r2SCAN predicts that PbSiO3 (Pm-3m) has an average electron effective mass of 0.31 m₀.

PBEsol predicts that orthorhombic Ti6CuRhPt4 (Fmmm) (remark: doubtful: it relaxed to a cell whose proportions differ from the given one's by over 8%) has a cell volume per atom of 15 A^3/atom.

PBEsol gives Mg4Zr4Pd7Pt (Cm) a formation enthalpy of -0.7 eV atom⁻¹.

r2SCAN predicts that orthorhombic FePt2Pd (Pmmm) has an incompressibility of 222 GPa.